MnIr4 (I4/m), (231) surface | DFT-r2SCAN | workfunction: 4.8 eV
Ni4Sr3Zn4 (I-43m, cubic) | DFT-r2SCAN | ΔHf: -0.2 eV/atom
MoO3 (molybdic oxide) (R3m, rhombohedral) | DFT-HSE06 | computed VBM–CBM gap: 3.4 eV; vs experiment: MoO3 (Pnma): band gap = 2.9 eV (crystalline)
FeSbTe (P21/c) | DFT-r2SCAN | shear modulus μ: 63 GPa | tensile modulus: 147 GPa
Co2B (I4/mcm) | r²SCAN, quasi-harmonic to first order | mean linear thermal expansion coefficient at 300 K from r2SCAN: 9.5 ×10⁻⁶ K⁻¹ | average linear thermal expansion coefficient from 300 to 1000 K calculated with r2SCAN: 10.7 ×10⁻⁶ K⁻¹ | average Grüneisen parameter at 300 K (r2SCAN): 1.91 | thermal pressure coefficient αK_T at 300 K calculated with r²SCAN: 7.64 MPa/K
Mg3MnNi3O8 (C2/m, monoclinic) | derived from the RPA on the spins' coupling (on r²SCAN+U's orbitals) | unsigned energy separation between parallel spin alignment and the most energetically favourable other spin arrangement (RPA): 65 meV per magnetic atom
Br4Li2Mg (Cmmm, orthorhombic) | AFQMC on cohesion (with the RPA's size correction) | atomisation energy per atom calculated with AFQMC: 3.29 eV/atom | relative correlation contribution to the cohesive energy: 27.8 %
Mn5Ga2B2 (Cmce) | DFT-r2SCAN | crystal density: 7.00 g/cm^3 | energy relative to the most stable decomposition products: 91 meV atom⁻¹ | crystal binding energy relative to isolated atoms: 4.03 eV/atom | density of states at the Fermi level: 0.32 per eV per atom
AsLiO6Te (P-31c, trigonal), (0001) face | DFT-r2SCAN | VBM depth below vacuum: 7.9 eV
Ca3N2 (tricalcium dinitride) (R-3c, rhombohedral) | r²SCAN+rVV10 | computed VBM–CBM gap: 1.2 eV; vs experiment: Ca3N2 (α, anti-bixbyite, Ia-3): band gap = 1.55 eV
LiTeO2Br (P21/m) | DFT-r2SCAN | volume: 17 Å³ per atom
Ni7PdSi8 (P-1, triclinic) | DFT-r2SCAN | bulk modulus K: 178 GPa
zinc metasilicate ilmenite, (0001) face | DFT-r2SCAN | VBM depth below vacuum: 6.2 eV
GaSiTa3 (Cmmm, orthorhombic) | DFT-r2SCAN | bulk modulus K: 212 GPa
Ba5OS4 (R-3m, rhombohedral) | diffusion Monte Carlo on cohesion (with LDA's fixed nodes) | E_coh (DMC): 4.94 eV/atom
AgGaTeSe (I212121) | r²SCAN+rVV10 | volume: 27 Å³ per atom